Simulation summary

crystal, case, method, C-H bond length of the adsorbed species [Å], C-Si bond length of the adsorbed species [Å], Si-H bond length of the adsorbed species [Å]
SiH3CH3 on NiSi(111) with mixed Ni/Si termination and a Me-amd precoverage of 1.9 per nm², "1.54 nm² cell, Me-amd: N,N'-dimethylacetamidinate", rev-vdW-DF2, 1.10, 1.87, 1.50